DFT results

AM05 predicts that LaCu2Ga intermetallic in P6_3/mmc, no. 194 has a formation energy from the elements of -0.32 eV atom⁻¹. MS2 predicts that BaSr5O6 (barium strontium oxide) in C2/m, no. 12 (remark: doubtful: it includes the strain energy of another functional's geometry) has a formation energy from the elements of -2.82 eV atom⁻¹. DFT-LDA gives Fe3C2 (iron carbide) in Cmcm, no. 63 a near-Fermi-level density of states (DOS, window half-width ≈ 0.2 eV) of 0.664 states/eV per atom, a spin polarization near the Fermi level of -51.77 % and a highest spin moment of any atom of 1.588 μ_B. MS-B86bl gives HgVC4N4S4 in I-4, no. 82 a net magnetization of 0.08 μB/atom. DFT (PBEsol) gives AuAlGeSe4 in I-4 an electron effective mass of 0.11 m_0. DFT (r2SCAN) predicts that In3GaS4Te2 in Cm, no. 8 has a formation energy from the elements of -0.58 eV atom⁻¹. DFT (PBEsol) predicts that ScTa2Ga4 intermetallic in I4/mmm, no. 139 has a softest optical mode frequency at q = 0 (negative if unstable) of 80.07 1/cm. DFT (PBEsol) predicts that Hf3Si3N8 in R3, no. 146 (+3% biaxial strain parallel to (0001)) has a calculated smallest direct gap of 2.710 eV. MACE-MPA-0 (machine-learned potential) predicts that Fe5RhCu2 in I4/mmm has a formation energy from the elements of 0.08 eV atom⁻¹. PBEsol+SOC gives Fe in Fm-3m (+1.5% uniaxial strain along [111], other dimensions held) a near-Fermi-level density of states (DOS, window half-width ≈ 0.2 eV) of 1.670 states/eV per atom and a largest absolute orbital contribution to an atom's magnetic moment of 0.011 μ_B. DFT (PBEsol) predicts that WPt4Ir3 in I4/mmm has a softest optical mode frequency at q = 0 (negative if unstable) of 88.09 1/cm. DFT (r2SCAN) predicts that zircon-type ScPO4 (ε_[100] = +2.4%, uniaxial) has an orientationally averaged effective hole mass (harmonic average) of 2.522 m_0, a total energy per atom referenced to zero strain of 4.214 meV/atom and a uniaxial stress σ (positive in tension) of 5.617 GPa. PET-OMat-S (machine-learned potential) predicts that HfIrSb (hafnium iridium antimonide) in P-42m, no. 111 has an isotropic aggregate V_S of 2.227 km s⁻¹ and a Debye temperature from elastic constants of 265.9 K. DFT (PBEsol) predicts that Magnéli phase V9O17 (-0.75% biaxial strain parallel to (001)) has a near-Fermi-level density of states (DOS, window half-width ≈ 0.4 eV) of 0.542 states/eV per atom, a spin polarization near the Fermi level of 69.91 % and a highest spin moment of any atom of 1.067 μ_B. DFT (r2SCAN) gives Hf3Te2Se in R32, no. 155 a compression modulus of 116 GPa. DFT (PBEsol) predicts that LaMnIn5 intermetallic in P4/mmm, no. 123 (+0.5% biaxial strain parallel to (100)) has a V/N of 23.8 A^3/atom.